First-principles data

Within r2SCAN, BaScS2F [P4/mmm] is found to have an electron Fröhlich coupling constant of 1.92, a polaronic binding energy of a conduction electron of 80 meV, a m*_pol (electron) of 0.64 mₑ, a Frohlich coupling strength for holes of 2.19, a hole polaron binding energy of 91 meV and a hole effective mass including the polaron correction of 0.90 mₑ.

triclinic rubidium lead oxide Rb4PbO4 [No. 2] was studied in r2SCAN, where its electron Fröhlich coupling constant equals 3.22, its polaronic binding energy of a conduction electron equals 112 meV, its m*_pol (electron) equals 1.0 mₑ and its effective LO phonon energy ħω_LO equals 33 meV.

monoclinic zinc beryllium sulfide ZnBeS2 [No. 8] was studied in r2SCAN, where its electron Fröhlich coupling constant equals 0.715, its polaronic binding energy of a conduction electron equals 39 meV, its m*_pol (electron) equals 0.47 mₑ, its Frohlich coupling strength for holes equals 0.919, its hole polaron binding energy equals 50 meV and its hole effective mass including the polaron correction equals 0.69 mₑ.

Within r2SCAN, monoclinic RuAsTe [No. 14] is found to have an electron Fröhlich coupling constant of 0.323, a polaronic binding energy of a conduction electron of 11 meV, a m*_pol (electron) of 0.79 mₑ, a Frohlich coupling strength for holes of 0.278, a hole polaron binding energy of 9.2 meV and a hole effective mass including the polaron correction of 0.70 mₑ.

Within r2SCAN+rVV10 and r2SCAN, tetragonal MgIn2Te4 (magnesium indium telluride) [No. 82] is found to have an electron Fröhlich coupling constant of 0.383, a polaronic binding energy of a conduction electron of 8.4 meV, a m*_pol (electron) of 0.19 mₑ, a Frohlich coupling strength for holes of 0.718, a hole polaron binding energy of 16 meV and a hole effective mass including the polaron correction of 0.69 mₑ.

Within r2SCAN, trigonal calcium bismuth oxide CaBi2O6 [No. 162] is found to have an electron Fröhlich coupling constant of 1.40, a polaronic binding energy of a conduction electron of 83 meV, a m*_pol (electron) of 0.49 mₑ, a Frohlich coupling strength for holes of 4.82, a hole polaron binding energy of 305 meV and an effective LO phonon energy ħω_LO of 58 meV.

tetragonal bismuth indium telluride BiIn2Te4 [No. 126] was studied in r2SCAN+rVV10 and r2SCAN, where its electron Fröhlich coupling constant equals 0.745, its polaronic binding energy of a conduction electron equals 11 meV, its m*_pol (electron) equals 0.36 mₑ, its Frohlich coupling strength for holes equals 0.955, its hole polaron binding energy equals 15 meV and its hole effective mass including the polaron correction equals 0.59 mₑ.

Within r2SCAN, monoclinic Ca5Al2Si3O14 [No. 15] is found to have an electron Fröhlich coupling constant of 2.50, a polaronic binding energy of a conduction electron of 191 meV, a m*_pol (electron) of 0.91 mₑ and an effective LO phonon energy ħω_LO of 74 meV.

Within r2SCAN+rVV10 and r2SCAN, orthorhombic Ba2HfSe3S [No. 71] is found to have an electron Fröhlich coupling constant of 1.57, a polaronic binding energy of a conduction electron of 40 meV, a m*_pol (electron) of 0.43 mₑ, a Frohlich coupling strength for holes of 2.68, a hole polaron binding energy of 69 meV and a hole effective mass including the polaron correction of 1.8 mₑ.

rhombohedral zinc indium aluminum selenide Zn3InAlSe6 [No. 146] was studied in r2SCAN+rVV10 and r2SCAN, where its electron Fröhlich coupling constant equals 0.510, its polaronic binding energy of a conduction electron equals 14 meV, its m*_pol (electron) equals 0.19 mₑ, its Frohlich coupling strength for holes equals 1.29, its hole polaron binding energy equals 37 meV and its effective LO phonon energy ħω_LO equals 28 meV.

rhombohedral calcium magnesium indium sulfide CaMgIn4S8 [No. 160] was studied in r2SCAN, where its electron Fröhlich coupling constant equals 0.668, its polaronic binding energy of a conduction electron equals 25 meV, its m*_pol (electron) equals 0.17 mₑ, its Frohlich coupling strength for holes equals 1.85, its hole polaron binding energy equals 69 meV and its hole effective mass including the polaron correction equals 1.6 mₑ.

orthorhombic silver rhodium tin sulfide AgRhSnS4 [No. 74] was studied in r2SCAN, where its electron Fröhlich coupling constant equals 0.346, its polaronic binding energy of a conduction electron equals 8.6 meV, its m*_pol (electron) equals 0.37 mₑ, its Frohlich coupling strength for holes equals 0.622, its hole polaron binding energy equals 16 meV and its hole effective mass including the polaron correction equals 0.89 mₑ.

Within r2SCAN, monoclinic calcium bismuth oxide CaBi2O4 [No. 15] is found to have an electron Fröhlich coupling constant of 2.63, a polaronic binding energy of a conduction electron of 133 meV, a m*_pol (electron) of 1.6 mₑ and an effective LO phonon energy ħω_LO of 49 meV.

wulfenite (lead molybdate) [No. 88] was studied in r2SCAN, where its electron Fröhlich coupling constant equals 4.32, its polaronic binding energy of a conduction electron equals 167 meV, its Frohlich coupling strength for holes equals 4.39, its hole polaron binding energy equals 172 meV and its effective LO phonon energy ħω_LO equals 37 meV.

Within r2SCAN, rhombohedral Ba2Zn(BO3)2 [No. 166] is found to have an electron Fröhlich coupling constant of 2.42, a polaronic binding energy of a conduction electron of 132 meV, a m*_pol (electron) of 0.75 mₑ, a Frohlich coupling strength for holes of 4.74, a hole polaron binding energy of 258 meV and an effective LO phonon energy ħω_LO of 53 meV.

trigonal BaSb2O6 (barium antimonate) [No. 162] was studied in r2SCAN, where its electron Fröhlich coupling constant equals 2.39, its polaronic binding energy of a conduction electron equals 121 meV, its m*_pol (electron) equals 0.70 mₑ and its effective LO phonon energy ħω_LO equals 49 meV.